Calculated properties

Formula & Space group & Case & Functional & Remark & Result & expt. \\
\hline
β-BiI & C2/m & started as C2/m (form 1) & LDA & doubtful: it includes the strain energy of another functional's geometry & enthalpy of formation -0.52 eV atom⁻¹ & formation enthalpy = -13.33 kcal/mol (298 K) \\
WSSe & - & two-dimensional (2D) nanosheet, strained -0.75% along both in-plane axes & PBEsol & - & wavenumber of the lowest-lying optical phonon at the Brillouin zone centre (negative if imaginary) 203.1 1/cm & - \\
BC$_2$N & Pmm2, no. 25 & (100)-plane biaxial strain: -2.25% & GW (G₀W₀@PBE) & - & theoretical E$_g$ (direct) 3.340 eV & - \\
FePtNi & P3m1, no. 156 & (0001)-plane biaxial strain: -1% & PET-OMat-S (machine-learned potential) & - & strain energy per atom 3.454 meV atom⁻¹; average of the two in-plane principal stresses (tension taken as positive) -4.353 GPa & - \\
CoNi4Cu5 & P-6m2 & -2.25% biaxial strain in the (0001) plane, other dimensions held & PBEsol & doubtful & density of states within about 0.2 eV of the Fermi energy 1.070 states/eV per atom; strain energy per atom 21.18 meV atom⁻¹; average of the two in-plane principal stresses (tension taken as positive) -13.39 GPa & - \\
NbPtS$_2$Se$_2$ & P-6m2, no. 187 & - & r2SCAN+rVV10 & - & density of states within about 0.2 eV of the Fermi energy 0.696 states/eV per atom & - \\
MnFeCoNi$_5$ & Pmm2, no. 25 & (001)-plane biaxial strain: +1% & PBEsol & - & density of states within about 0.2 eV of the Fermi energy 0.831 states/eV per atom; spin polarisation near the Fermi level -14.31 %; largest atomic spin magnetic moment 3.115 Bohr magnetons; strain energy per atom 1.582 meV atom⁻¹; average of the two in-plane principal stresses (tension taken as positive) 2.406 GPa & - \\
Mo$_4$IrPt$_2$Ag & Pmm2, no. 25 & (001)-plane biaxial strain: +1.5% & LDA & - & theoretical energy band gap 0.00 eV & - \\
Tb3Cr11C4 & Cmmm & - & PBE & 4f levels left out & theoretical gap between occupied and unoccupied bands at the sampled k-points (may overestimate the band gap, reported as 0 below 0.1 eV) 0.00 eV & - \\
BaCaTi$_2$O$_6$ & P4/mmm, no. 123 & [100] axis strained uniaxially by +0.75% & MACE-MPA-0 (machine-learned potential) & - & average volume per atom 12.5 Å3/atom & - \\
In$_3$AlP$_4$ & Cm, no. 8 & [001] axis strained uniaxially by -1.6% & vdW-DF-cx & - & strain energy per atom 1.768 meV atom⁻¹; uniaxial stress (tension positive) -1.422 GPa & - \\
TiSiC$_2$ & R3m, no. 160 & [0001] axis strained uniaxially by +2.4% & PBEsol & - & theoretical E$_g$ (direct) 1.293 eV & - \\
TaAg$_3$ & Pm-3m, no. 221 & ε = +3% along [111], all other strain components zero & EAM (force field) & - & strain energy per atom 8.348 meV atom⁻¹; uniaxial stress (tension positive) 4.882 GPa & - \\
Ag$_2$HgI$_4$ & I-4, no. 82 & +2.4% equibiaxial strain in (001), other strain components zero & PBEsol & doubtful & static k value 8.9 & - \\
BiBr3 & P6322 & -3% biaxial strain in the (0001) plane & r2SCAN+D3(BJ) & - & direction-averaged hole mass m$_h$ (harmonic mean) 1.881 m_0; strain energy per atom 7.816 meV atom⁻¹; average of the two in-plane principal stresses (tension taken as positive) -1.279 GPa & - \\
B$_5$P$_3$As$_2$ & R3m, no. 160 & (0001)-plane biaxial strain: +3% & r2SCAN & - & electron effective mass m* 0.34 m_0 & - \\